Calculated properties

## Cs2SrPbSb2 in Ibam
r2SCAN+rVV10 results
formation energy: -0.70 eV per atom

## LaSiF7 in P2_1/c
r2SCAN results
formation energy: -3.91 eV per atom

## Sr2BiGeSe5 in Cmc2_1
r2SCAN+rVV10 results
formation energy: -1.25 eV per atom

## NaPtF6 in P312
r2SCAN results
formation energy: -1.87 eV per atom

## YMg4Ni2 in P42/mnm
r2SCAN results
formation energy: -0.09 eV per atom

## CaGaSi in P6_3/mmc
r2SCAN results
formation energy: -0.54 eV per atom

## C8H6Cu2I2N2 in P2_1/c
r2SCAN+rVV10 results
formation energy: -0.03 eV per atom

## Cs6NbP4 in P6_3mc
r2SCAN+rVV10 results
formation energy: -0.59 eV per atom

## C5H11ClN4O in P2_1
r2SCAN+rVV10 results
formation energy: -0.20 eV per atom

## Fe3Al2Si in P-3m1
r2SCAN results
formation energy: -0.20 eV per atom

## Ba2N2Se in C2/c
r2SCAN+rVV10 results
formation energy: -1.37 eV per atom

## FrRbBr2 in R-3m
r2SCAN+rVV10 results
formation energy: -1.96 eV per atom

## Y4Pd2Cu in R-3m
r2SCAN results
formation energy: -0.53 eV per atom

## Ca2Sc2Sn2O in I4/mmm
r2SCAN results
formation energy: -1.55 eV per atom

## SrMn5P3 in Cmcm
r2SCAN results
formation energy: -0.67 eV per atom

## C5H3N3 in P2_12_12_1
r2SCAN+rVV10 results
formation energy: 0.18 eV per atom

## ScTi2Pt3 in P2/m
r2SCAN results
formation energy: -1.05 eV per atom

## Hf2CoNiIr2Al2 in P-4m2
r2SCAN results
formation energy: -0.86 eV per atom

## Mg2Ag2Bi in P4/mbm
r2SCAN results
formation energy: -0.08 eV per atom

## Ag4Au5 in I4/mmm
r2SCAN results
formation energy: -0.06 eV per atom

## AuPuO5 in P-1
r2SCAN results
formation energy: -1.41 eV per atom

## Sc2Zn5Al in Amm2
r2SCAN results
formation energy: -0.34 eV per atom

## K4Cu2SbAs in Amm2
r2SCAN+rVV10 results
formation energy: -0.42 eV per atom

## Ti3VPd in Ima2
r2SCAN results
formation energy: -0.21 eV per atom